Calculated properties

We ran r2SCAN+rVV10 on K2PtBi2 (Cmcm) and found that its energy above the convex hull of competing phases is -3 meV atom⁻¹.